Computed values

Formula & Symmetry & Case & Theory & Remark & Surface energy [J/m2] \\
\hline
Sn₃Mg₆Sr₂ & P6̄2m & (101̄0) facet, 7.5 Å film & DFT (PBEsol) & - & 0.65 \\
Pd₃CoFe₂ & P4/mmm & (110) facet, 7.5 Å film & EAM (force field) & - & 1.73 \\
Ag₂SrTe₂ & P3̄m1 & (112̄0) facet, 9.3 Å film & SevenNet-l3i5 (machine-learned potential) & - & 0.30 \\
Ni₂UAs₂ & P4/nmm & (100) facet, 8.3 Å film & MACE-MPA-0 (machine-learned potential) & - & 0.87 \\
Pt₂ScLaGe₂ & P3̄m1 & (101̄0) facet, 15.1 Å film & DFT (PBEsol) & - & 1.80 \\
Ga₃BN₃P & P3m1 & (112̄0) facet, 4.8 Å film & HSE06 hybrid DFT & - & 1.56 \\
Au2Sb & P63/mmc & (0001) surface, 8.6 Å film & TM & - & 1.34 \\
CuNbO3 & P-1 & (010) surface, 4.5 Å film & DFT (PBEsol) & - & 0.62 \\
Ag₂BaGeS₄ & I222 & (010) facet, 10.3 Å film & DFT (PBEsol) & - & 0.32 \\
Zn₃Mg₆Sr₂ & P6̄2m & (101̄0) facet, 7.4 Å film & MACE-MPA-0 (machine-learned potential) & - & 0.54 \\
Sc3O & P6322 & (11-20) surface, 13.9 Å film & HSE12s & doubtful: it includes the strain energy of another functional's geometry & 1.50 \\
Sn₂BaCs₂S₄ & C2/m & (010) facet, 6.2 Å film & PET-OMAD-S (machine-learned potential) & - & 0.35 \\
GaLiSi₂O₆ clinopyroxene & C2/c & (001) facet, 9.9 Å film & HISS & doubtful: it includes the strain energy of another functional's geometry & 1.52 \\
AlAu₂ & Fm3̄m & (110) facet, 8.5 Å film & HSE06 hybrid DFT & doubtful: it includes the strain energy of another functional's geometry & 0.85 \\
ZrWSi & Pnma & (100) surface, 10.4 Å film & HSE06 hybrid DFT & doubtful: it includes the strain energy of another functional's geometry & 3.38 \\
CdPb₄S₅ & I4/m & (001) facet, 8.8 Å film & DFT (PBEsol) & - & 0.28 \\
fcc ruthenium monohydride & - & (110) facet, 5.6 Å film & PET-MAD-S 1.6 (machine-learned potential) & - & 2.66 \\
RhSrAs & P2₁3 & (001) facet, 9.7 Å film & r2SCAN+SOC & - & 1.05 \\
MgCd2SSe2 & P3m1 & (11-20) surface, 9.7 Å film & DFT (PBEsol) & - & 0.70 \\
aluminium sulphide & C2/m & (100) facet, 7.4 Å film & DFT (PBEsol) & - & 0.24 \\
Fe₂YGeP & I4mm & (100) facet, 3.9 Å film & DFT-LDA & - & 2.24 \\
Rh₄LaGe₂ & P4₂/mnm & (100) facet, 11.6 Å film & BEEF-vdW & doubtful: it includes the strain energy of another functional's geometry & 1.65 \\
NiPdTe & Pnma & (010) facet, 7.5 Å film & TM & doubtful: it includes the strain energy of another functional's geometry & 1.19 \\
WTa₅ & P4/mmm & (101) facet, 12.4 Å film & DFT (PBEsol) & - & 3.11 \\